{"compound": "Si(100)-(2×1) slab fully Cl-capped at the dimers, one Cl per dimer atom", "system": "etch step (*Si)SiCl3 → *SiCl + SiCl2(g) (SiCl2 leaving; once the site has reacted with 2 Cl2; Ge in place of one of the site's Si neighbours), surface unit cell of 1.18 nm²", "method": "r2SCAN+rVV10", "remark": "this method missed its lab check on barriers; includes the strain of a crowded layer", "activation energy Ea [eV]": 0.92, "backward barrier from the adsorbed product state [eV]": 0.23, "Ea,overall (largest rise from any state to a later one, incl. desorption) [eV]": 0.93}
{"compound": "methylated amorphous SiO2 (a model of SiOCH), with 2.8 Si-CH3 and 1.4 OH per nm²", "system": "reaction O-H* + Mo(C6H6)2 → O-Mo(C6H6)(C6H6·H)*, 1.45 nm² cell", "method": "HSE06-D3(BJ)//r2SCAN+rVV10", "remark": "r2SCAN+rVV10 missed its lab check on barriers; a lower path may exist; one patch of a glass that a learned potential made; the slab may have a lower form", "activation barrier from the adsorbed state [eV]": 1.63}